Calculations on Pbcm TlF(100) on R-3m Sb2Te3(0001) with r²SCAN+rVV10 yield a work of separation per unit area of 0.287 J/m2, a d$_{min}$ (film–substrate) of 3.78 Å and an interface dipole barrier of 0.00851 eV.

With r²SCAN+rVV10, we obtain for a film of Td-WTe$_{2}$(001) on orthorhombic FeP$_{2}$(010) (remark: this method failed a lab check: work of separation) a work of separation per unit area of 0.341 J/m2.

With r²SCAN+rVV10, we obtain for a film of rhombohedral RhF$_{3}$(10$\bar{1}$4) on monoclinic MgWO$_{4}$(110) a work of separation per unit area of 2.35 J/m2, a d$_{min}$ (film–substrate) of 1.91 Å and an interface dipole barrier of 1.50 eV.

Calculations on F-43m BN(110) on Pnma YAlO3(100) with r²SCAN+rVV10 yield a work of separation per unit area of 1.87 J/m2, a d$_{min}$ (film–substrate) of 1.51 Å and an interface dipole barrier of 2.22 eV.

With r²SCAN+rVV10, we obtain for a film of β-W(110) on rhombohedral HgIn(01$\bar{1}$2) a work of separation per unit area of 2.94 J/m2, a d$_{min}$ (film–substrate) of 2.82 Å and a CPD of 0.819 eV.

Calculations on a film of cubic ZrB$_{12}$(110) on perovskite GdGaO$_{3}$(100) with r²SCAN+rVV10 (remark: this method failed a lab check: work of separation) yield a work of separation per unit area of 2.49 J/m2.

Calculations on a film of rhombohedral MgCN$_{2}$(01$\bar{1}$2) on monoclinic HgCdO$_{2}$(100) with r²SCAN+rVV10 yield a work of separation per unit area of 0.749 J/m2, a d$_{min}$ (film–substrate) of 2.08 Å and an interface dipole barrier of 0.0773 eV.

Calculations on a film of rhombohedral LaCuO$_{3}$(10$\bar{1}$4) on orthorhombic BaTiO$_{3}$(010) with r²SCAN+rVV10 (remark: this method failed a lab check: work of separation) yield a work of separation per unit area of 2.65 J/m2.

With r²SCAN+rVV10, we obtain for a film of fcc Pt(111) on CaCu5-type YCo$_{5}$(0001) a work of separation per unit area of 5.35 J/m2, a d$_{min}$ (film–substrate) of 2.54 Å and a CPD of 1.27 eV.

With r²SCAN+rVV10, we obtain for a film of tetragonal MoSi$_{2}$(101) on tetragonal Pr$_{2}$O$_{2}$Te(101) (remark: this method failed a lab check: work of separation) a work of separation per unit area of 0.675 J/m2.

Calculations on R-3m Bi2Te2S(0001) on P21/c CaTiSiO5(100) with r²SCAN+rVV10 yield a work of separation per unit area of 0.339 J/m2, a d$_{min}$ (film–substrate) of 3.10 Å and an interface dipole barrier of -0.0344 eV.

With r²SCAN+rVV10, we obtain for Pnma GeSe(001) on Cc Cu2GeSe3(010) a work of separation per unit area of 0.451 J/m2, a d$_{min}$ (film–substrate) of 2.40 Å and an interface dipole barrier of 0.0285 eV.

With r²SCAN+rVV10, we obtain for a film of orthorhombic Mo$_{2}$C(111) on tetragonal Sr$_{4}$As$_{2}$O(001) (remark: this method failed a lab check: work of separation) a work of separation per unit area of 1.72 J/m2.

Calculations on a film of trigonal AlPO$_{4}$(0001) on hexagonal MoTe$_{2}$(0001) with r²SCAN+rVV10 yield a work of separation per unit area of 0.389 J/m2, a d$_{min}$ (film–substrate) of 2.83 Å and an interface dipole barrier of 0.908 eV.

With r²SCAN+rVV10, we obtain for I41md NbP(103) on P63/mmc Mg(0001) a work of separation per unit area of 1.72 J/m2, a d$_{min}$ (film–substrate) of 2.45 Å and a CPD of 1.11 eV.

With r²SCAN+rVV10, we obtain for P63/mmc Ti2AlN(0001) on P63/mmc Mg(0001) a work of separation per unit area of 2.65 J/m2, a d$_{min}$ (film–substrate) of 2.78 Å and a CPD of 1.03 eV.